Computed values

B on Si's site with added H near the interface of SiO2 on Si0.75Ge0.25(001) strained to Si, 3.5 Å deep in Si0.75Ge0.25, measured from interface 1
functional: r²SCAN
remark: one site in one model; one charge is only metastable; its depth differs with its charge; the same calculation in HSE06 missed its lab check
ε(-1/-2) − E_VBM, Si0.75Ge0.25: 1.09 eV